DFT results

ordered SnS0.5SeTe0.5 (C2/m), antimony incorporated on the tellurium sublattice (SbTe), 1/4 substitution | WC | computed gap between filled and empty levels: 0.000 eV
Hf2Zr3S7Se3, V substituting for Hf (next to 2 S and 4 Se) in a sheet, 1 in 4 | DFT (PBEsol) (remark: doubtful: the cell isn't fully relaxed) | computed gap between filled and empty levels: 0.000 eV
Si6CGe5 (P1), neutral Ge vacancy (site 3 of 3), 36-atom cell | r²SCAN+rVV10 | computed gap between filled and empty levels: 0.000 eV
MgNiO2 (Pmmm), iron incorporated on the nickel sublattice (FeNi), 1/8 substitution | revPBE0 | computed gap between filled and empty levels: 3.740 eV | net spin moment of the cell: 2 μB | largest spin moment on one atom: 3.549 μB